Simulation summary

| Formula | System | Theory | Remark | Zinc-67 quadrupolar coupling C_Q [MHz] |
|---|---|---|---|---|
| amorphous phase of InGaZnO4 (270 K/ps quench) | Zn atom (bonded to 3 O and 1 H; to 4 O without the defect; 1.83 Å from the defect) at an O vacancy holding two H (charge 0; as two H on metals; the missing O was bonded to 1 In, 1 Ga and 2 Zn; nearest metals Ga at 1.9 Å, Zn at 2.1 Å, Zn at 3.1 Å, In at 3.3 Å and In at 3.4 Å) | HSE06 on r²SCAN geometries | such values missed their lab check; a learned potential made the glass; includes a lasting rearrangement of the glass | -22.9 |